Computed values

Zn2GeSiN4 in P21, +4.5% biaxial strain in the (100) plane | PBE | longest distance from Ge to its first shell of neighbours: 1.921 Å | strain normal to the (100) plane: -2.471 %
ZrSi2-type hafnium digermanide, -0.5% equibiaxial strain in (001) | r2SCAN | longest distance from Ge to its first shell of neighbours: 2.855 Å | strain normal to the (001) plane: 0.294 %
GeSi2O6 in C222, +0.5% uniaxial strain along [001] | r2SCAN | longest distance from Ge to its first shell of neighbours: 1.727 Å | mean transverse strain: -0.216 %
orthorhombic ordered Ge0.8Si0.2 in Imma, #74, -1% equibiaxial strain in (010) | PBEsol | longest distance from Ge to its first shell of neighbours: 2.445 Å | strain normal to the (010) plane: 0.482 %
orthorhombic palladium platinum germanide (Pd5PtGe3) in Amm2, #38, +3% equibiaxial strain in (001) | PBEsol | longest distance from Ge to its first shell of neighbours: 2.790 Å | strain normal to the (001) plane: -3.868 %
Y2Ru2GeSi in Pmn21 | PBE | longest distance from Ge to its first shell of neighbours: 2.598 Å
monoclinic CoGe in C2/m, +4.5% biaxial strain in the (001) plane | PBE | longest distance from Ge to its first shell of neighbours: 2.675 Å | strain normal to the (001) plane: -2.573 %
SiGe7 in Cm, at 2 GPa | r2SCAN | longest distance from Ge to its first shell of neighbours: 2.448 Å | change in volume: -2.478 %
monoclinic ordered TiSi0.75Ge0.25 in P2/m, #10, -1% equibiaxial strain in (001) | PBE | longest distance from Ge to its first shell of neighbours: 3.015 Å | strain normal to the (001) plane: 0.927 %
monoclinic TiHfGeSi3 in C2, #5, +0.5% uniaxial strain parallel to [100] | PBEsol | longest distance from Ge to its first shell of neighbours: 3.311 Å | mean transverse strain: -0.086 %
TaHf2NbGe4 in Pmmm, +1.2% biaxial strain in the (001) plane | PBEsol | longest distance from Ge to its first shell of neighbours: 3.118 Å | strain normal to the (001) plane: -1.177 %
orthorhombic GeSiCSn in Pmm2, #25, at 8 GPa | PBE | longest distance from Ge to its first shell of neighbours: 2.649 Å | change in volume: -7.573 %
Ti2NbGe6 in C222, -3% biaxial strain in the (010) plane | r2SCAN | longest distance from Ge to its first shell of neighbours: 2.897 Å | strain normal to the (010) plane: 1.343 %
orthorhombic ordered PtGe0.5Si0.5 in Pmn21, #31, -1.5% equibiaxial strain in (010) | PBE | longest distance from Ge to its first shell of neighbours: 3.000 Å | strain normal to the (010) plane: 1.828 %
monoclinic platinum germanide (Pt3Ge) in C2/m, #12, at 6 GPa | PBEsol | longest distance from Ge to its first shell of neighbours: 2.568 Å | change in volume: -2.381 %
PdNiGe2 in Pmc21, -4.5% biaxial strain in the (001) plane | r2SCAN | longest distance from Ge to its first shell of neighbours: 2.911 Å | strain normal to the (001) plane: 5.982 %